Calculated properties

According to PBEsol + Boltzmann transport with a constant relaxation time, A15 Ta3Sb (crystal structure from r2SCAN) (remark: the same calculation in r2SCAN missed its lab check on Hall coefficients for a constant mean free path) has a low-field Hall coefficient R0 at T = 295 K of 1.90 ×10⁻¹⁰ m³/C.
At the r2SCAN+rVV10 level, the removal of one surface atom as AlBr3(g) on HBr-modified α-Al2O3(0001) (5.1 molecules/nm² adsorbed on the bare surface) (1.37 nm² supercell) (remark: not checked against measurements; an upper bound) shows a lowest removal energy found among the sites, with any ligands supplied by the surface of 6.59 eV.
According to r2SCAN on HSE06 geometries, a hafnium–oxygen divacancy (Va_{Hf}–Va_{O}) in monoclinic HfZrO4 (HZO) (space group Pc) (polar orthorhombic phase, Hf and Zr in alternate (001) planes, charge -3, spin 1/2, on the O site with 2 Hf and 1 Zr at a mean 2.11 Å, about C1 symmetry, nucleus: O with 2 Hf at 2.05 to 2.25 Å and 2 Zr at 2.15 to 2.27 Å, 5.44 Å from the atom with the most spin) has an e²qQ/h for ¹⁷O of -1.10 MHz and a spin density integrated over the atom's Voronoi cell of 0.011 electrons.
At the optB88-vdW//rev-vdW-DF2 level, the reaction SiF2I* → SiFI* + F* on Si-terminated ZrSi2(021) (axes c < a < b) (remark: not checked against measurements) shows a ΔrE for separately adsorbed species of -0.11 eV.
At the ωB97M-V/C-PCM//B3LYP-D4 level, the transformation of H3PO4 plus SiH(OH)2(NHSiH3) into SiH3(NH2) plus P(O)(OH)2(OSiH(OH)2) under aqueous conditions (purely implicit solvation in pure water, undissociated molecules at 1 M) (remark: checked against only a few measurements) shows a ΔG_rxn at 25 °C of -35.9 kJ mol⁻¹.
According to harmonic transition-state theory on rev-vdW-DF2, Ti(NH2)Cl3* + H* → Ti(NH2)Cl2* + HCl* on TiN(100) (N/Ti termination) (remark: this method missed its lab check on barriers; freeing the products takes more than this barrier; only an estimate, as no saddle converged; a reactant or product has no intact minimum) has a log10 of the forward rate constant in s⁻¹ at 200 °C, per site at unit coverages of -8.7, a log10 of the forward rate constant in s⁻¹ at 300 °C, per site at unit coverages of -4.7 and a log10 of the forward rate constant in s⁻¹ at 400 °C, per site at unit coverages of -1.9.
At the B2GP-PLYP-D3(BJ)//ωB97X-D3(BJ) level, the gas-phase dissociative electron attachment e⁻ + AlMe(NMe2)2 → Al(NMe2)2⁻ + CH3 (remark: not checked against measurements) shows a reaction threshold energy from thermochemistry at 0 K of 2.46 eV.
According to r2SCAN, Hf0.5Zr0.5O2:Gd (Pca2₁, 6.25% cation-site substitution, 1.56% of O sites vacant for charge balance) (uniform cation-plane-crossing switching path through Pbcm (oxygen crosses), (001) film, ε_biax = -3%, one quasirandom Hf15Zr15Gd2O63 cell) (remark: the same calculation in r2SCAN+rVV10 missed its lab check; real films switch at far lower fields) has an ideal coercive field from the steepest point of the switching energy profile, forward of 18.1 MV/cm and a homogeneous-switching coercive field from the path's steepest slope, backward of 16.3 MV/cm.
According to r2SCAN+rVV10, a freestanding ZrO2 membrane with (001) faces and 6 cation layers, derived from the polar oIII polymorph (Pca2_1) (c as the polar axis, uptake of 3 H2O per surface plus transfer of 1 H⁺ from the positive to the negative surface, cell area 27 Å²) (remark: not checked against measurements; some molecules are loosely bound and turn easily; sensitive to the arrangement of H; the k-mesh can miss a band edge) has an ionization energy I at the face with positive polarization charge of 6.37 eV, an ionization potential of the negatively polarized surface of 5.47 eV, an electron affinity (EA) on the face with positive polarisation charge of 1.95 eV, an Eea (negatively polarised face) of 1.05 eV and a calculated bandgap energy (counting any surface states) of 4.42 eV.
At the scalar-relativistic ωB97M-V level, an isolated pair of neutral S and Ca atoms (lowest electronic state found, relative to the separate atoms) (remark: not checked against measurements) shows an interatomic potential at 1.6 Å of 5.715 eV, an interatomic potential at 1.8 Å of 0.157 eV and an interatomic potential at 2 Å of -2.460 eV.
According to r2SCAN+rVV10, Cl-covered Mo(110) at a coverage of 7.2 Cl atoms/nm², starting from the clean surface (0.84 nm² supercell) (remark: from a provisional projection) has an ICOHP(Cl-Mo), mean for added Cl bonded to 3 Mo of -2.00 eV and a mean chlorine–molybdenum bond order (ICOBI) for added chlorine bound to 3 Mo of 0.29.
At the PBEsol level, anatase TiO2 with 1 Dy for Ti and 1 F for O in 8 formula units (lowest arrangement found, stress-free, space group Cm, the ideal anatase cell's axes a ≤ b) (remark: the same calculation in r2SCAN+rVV10 missed its lab check; the anatase cell is probably only metastable; the cell is polar, so this may be a frozen ferroelectric's response) shows a soft-mode frequency (E ∥ a) of 126 cm⁻¹, a b-axis soft-mode frequency of 36 cm⁻¹, a soft-mode frequency along the c axis of 255 cm⁻¹, a relative weight of the soft mode in the phonon part of the permittivity (E ∥ a) of 0.16, a fractional soft-mode contribution to ε_ion along b of 0.54 and a proportion of the ionic dielectric response along c arising from the soft phonon of 0.10.
At the r2SCAN+rVV10 level, zinc blende GaN with Mg on 12.5% of the cation sites and Zr on 12.5% of the cation sites (stress-free, one quasi-random Ga36Mg6Zr6N48 cell) shows an average AIM (Bader) charge of Ga of 1.63 e, an average AIM (Bader) charge of Zr of 2.27 e, an average AIM (Bader) charge of Mg of 1.69 e and an average AIM (Bader) charge of N of -1.72 e.
According to r2SCAN, normal O site near the interface of an amorphous HfO2 film on amorphous In3GaZn2O8 (1.2 Å into the amorphous HfO2 from interface 2, total charge +1, reaction: O-H → H on another O, sought towards the channel's middle) (remark: one path at one site in one model; not checked against measurements) has a forward activation energy of 0.27 eV, a reverse activation energy of 0.06 eV and a reaction energy of 0.21 eV.
According to PBEsol ΔSCF on HSE06 geometries, an O atom (bonded to 1 Si at 1.66 Å and 1 Hf at 1.98 Å with an angle of 104°; 2.1 Å from the defect's centre; 0.7 Å into the amorphous SiO2 from the interface) at interstitial H (charge -1; 2.3 Å into the amorphous SiO2 from the interface) in a stack of monoclinic HfO2(001) on amorphous SiO2 (remark: atoms' shifts narrowly missed their lab check; one small model of the interface; includes a wider rearrangement of the stack; atoms move off their sites; includes this model's interface dipole) has an O 1s core-electron binding energy (CEBE) minus its mean inside the monoclinic HfO2 without the defect of -1.34 eV, a frozen-orbital (initial-state) contribution to the O 1s BE shift relative to the mean line of the defect-free monoclinic HfO2 interior of -1.87 eV and a final-state contribution to the O 1s core-level shift relative to the average line inside defect-free monoclinic HfO2 of 0.53 eV.
According to transition-state theory on ωB97M-V//r2SCAN+rVV10, the etch step (*Ge)2(*SiH)GeF + HF(g) → (*Ge)(*SiH)GeF2 + *GeH (HF breaking the Ge-Ge back bond) on Si0.5Ge0.5(100)-(2×1), with one H on each dimer atom (1.22 nm² cell) (remark: r2SCAN+rVV10 missed its lab check on barriers; one random arrangement of the alloy) has a log10 of the rate in s⁻¹ at which a free site reacts over the barrier with the gas at 1 Torr, 25 °C of -19.3, a log10 of the rate in s⁻¹ at which a free site reacts over the barrier with the gas at 1 Torr, 250 °C of -9.8, a log10 of the rate in s⁻¹ at which a free site reacts over the barrier with the gas at 1 Torr, 600 °C of -4.6, a log10 of the unimolecular rate constant in s⁻¹ at 25 °C, adsorbed state to transition state of -17.9, a log10 of the unimolecular rate constant in s⁻¹ at 250 °C, adsorbed state to transition state of -4.9 and a log10 of the unimolecular rate constant in s⁻¹ at 600 °C, adsorbed state to transition state of 2.1.
At the r2SCAN+rVV10 with HSE06 band edges level, K on Sn's site in alpha-SnO (space group P4/nmm) (remark: this method missed its lab check) shows a max. stable charge state q of 0.00 e and a minimum stable charge state of -1 e.
At the r2SCAN+rVV10 level, baddeleyite-type TiO2 with 4 Zr for Ti in 8 formula units (one special quasirandom structure, stress-free, space group P1) (remark: not checked against measurements; functionals give different forms of the baddeleyite-type cell; the baddeleyite-type cell's phonons weren't tested) shows a length of the shortest cell axis of 4.910 Å, a middle value of the three lattice constants of 4.997 Å, a max(a, b, c) of 5.371 Å, a Vf.u. of 32.79 Å³ and a largest deviation of an atom from its ideal position of 0.52 Å.
At the DD-RSH-CAM level, a Zr-for-Hf substitution (Zr_{Hf}) in monoclinic hafnia (remark: this charge state isn't settled) shows a nearest-neighbour Zr–O distance, charge state -2 of 2.08 Å and a Δr(Zr) from the lattice site, q = -2 of 0.19 Å.
At the RPBE on rescaled r2SCAN geometries level, a free-standing (111) slab, 0.69 nm thick, of cubic Al (aluminum) (space group Fm-3m) (3 atomic planes, ordered array of 7.3 O adatoms per nm² on the upper surface) (remark: this method missed its lab check on elements' work functions) shows a mean work function φ (upper and lower surfaces) of 4.02 eV.
According to PBE0-D3(BJ)//ωB97X-D3(BJ), the gas-phase ligand exchange Si(CH3)4 + Si2H6 → SiH(CH3)3 + CH3SiH2SiH3 (remark: not checked against measurements) has an activation enthalpy ΔH‡ at 298 K for the singlet pathway from isolated reactants of 277.0 kJ mol⁻¹.
At the r2SCAN+rVV10 level, wurtzite AlN with Sc on 33.3% of the cation sites ((0001) film at +2% biaxial strain, one quasi-random Al32Sc16N48 cell) shows an average AIM (Bader) charge of Al of 2.49 e, an average AIM (Bader) charge of Sc of 1.89 e and an average AIM (Bader) charge of N of -2.29 e.
At the HSE06 level, free-standing single layer of GaS with one S atom missing (remark: not checked against measurements) shows an E_f (q = 0) vs. α-S of 3.03 eV, a neutral defect formation energy (Ga-rich) of 1.48 eV and a neutral defect formation energy (S-rich) of 3.03 eV.
According to r2SCAN+rVV10, one Xe atom in amorphous silicon nitride with 20 at.% incorporated H (SiN:H, simulated as Si44N62H26) (most stable site in a single supercell, center 2.87 Å from the nearest unperturbed host atom, shortest guest–host distance d(Xe–H) = 2.88 Å, static) (remark: the glass is a bond-switching model) has a net charge on the Xe atom by Bader partitioning of 0.03 e, a maximum host-atom displacement of 0.05 Å and an E_strain (glass) of 0.00 eV.